1. 1T-niobium diselenide: PBE+D3(BJ) lattice constant a 3.424 Å, lattice constant c 6.105 Å, density 6.720 g/cm³, mean distance to the nearest neighbour 2.596 Å, shortest distance from Se to its first shell of neighbours 2.596 Å, longest distance from Se to its first shell of neighbours 2.596 Å; vs lab value: a = 3.53, c = 6.29 Å (1T); NbSe2 (hexagonal, P63/mmc): density = 6.3 g/cm³ (298 K)
2. HfSSe (No. 156): PBE+D3(BJ) elastic constant C33 44.55 GPa, elastic constant C44 13.06 GPa
3. hcp Pt (P63/mmc): rSCAN density of states within about 0.2 eV of the Fermi level 1.725 states/eV per atom, mean Fermi velocity 4.066 10⁵ m/s
4. Cd₂Bi₂O₇ (No. 12): GGA-PBEsol (remark: doubtful: it relaxed to a cell whose proportions differ from the given one's by over 8%) density of states within about 0.4 eV of the Fermi level 0.116 states/eV per atom
5. TiTaW₂Mo₄ (No. 123), (001) in-plane biaxial strain of +2.25%, no out-of-plane cell relaxation: vdW-DF2 computed band gap 0.0 eV
6. TiTaRu₂ (No. 225): PET-MAD-S 1.6 (machine-learned potential) bulk modulus 169 GPa
7. Ca₃CoIrO₆ (No. 15): PBE+U largest spin moment on one atom 2.640 μB
8. AgGaV₂O₆ (No. 123), keeping the AgInV₂O₆ lattice: rSCAN density of states within about 0.2 eV of the Fermi level 0.312 states/eV per atom
9. tin nitride (Sn₃N₄) (No. 220): LDA volume 14 Å³/atom
10. W4Se7Te (Pm), +0.8% biaxial strain in the (001) plane: HSE06@PBE computed smallest direct gap 1.540 eV
11. Na₂TaNbO₆ (No. 38), uniaxial strain ε = +1.6% along [010]: GGA-PBE volume 13 Å³/atom
12. ordered Al₂Se₁.₅Te₁.₅ (No. 10), (001) in-plane biaxial strain of +1%, no out-of-plane cell relaxation: PBE+D3(BJ) computed band gap 0.0 eV
13. Ga4P3As (P-4m2): SevenNet-l3i5 (machine-learned potential) lowest optical phonon at the zone centre (negative if imaginary) 74.70 cm⁻¹
14. BaIn2SbP (P63mc): MACE-MPA-0 (machine-learned potential) elastic constant C44 22.66 GPa, Poisson's ratio (Hill average) 0.281, longitudinal speed of sound in a polycrystal 3.472 km/s, transverse speed of sound in a polycrystal 1.916 km/s, elastic Debye temperature 198.3 K
15. BaCaZr₂O₆ (No. 123): HSE06+D3(BJ) computed smallest direct gap 5.141 eV
16. TiSTe, ultrathin sheet, in-plane uniaxial ε = +1.5%, ⊥ shortest lattice translation, other dimensions kept constant: revPBE work function 5.0 eV
17. ordered InSe₀.₇₅S₀.₂₅ (No. 160), biaxial ε∥ = -2.4%, (0001) plane: PBE+D3(BJ) volume 28 Å³/atom
18. Sr2RuSnO6 (C2/m): SevenNet-l3i5 (machine-learned potential) shear modulus (Hill average) 47.41 GPa, Young's modulus (Hill average) 129.2 GPa
19. NbRuCoAl (P4mm), +1% uniaxial strain along [001]: SevenNet-0 (machine-learned potential) (remark: doubtful: it relaxed to a cell whose proportions differ from the given one's by over 8%) energy relative to the unstrained cell 0.306 meV/atom, uniaxial stress, positive in tension 0.718 GPa
20. rock salt yttrium monoselenide (No. 225): r²SCAN bulk modulus 84 GPa; vs lab value: bulk modulus = 82 GPa
21. Ta2O5 (Cmmm): GGA-PBE hole mass (harmonic mean over directions) 2.232 m_e
22. Mn₂CoNi (No. 123): GGA-PBEsol net moment 2.2 μB/atom
23. ordered Cd₀.₅Hg₀.₅Se (No. 156): PET-OMAD-S (machine-learned potential) volume 28 Å³/atom
24. Tl₈C₄Te₂SeS (No. 160), biaxial ε∥ = +1%, (112̄0) plane: GGA-PBEsol volume 25 Å³/atom